Simulation summary

When NaLiV2Se3S in C2/m, No. 12 ((001) biaxial strain, ε = +3%) is calculated with MACE-MPA-0 (machine-learned potential), the average volume per atom is 19.4 Å^3/atom.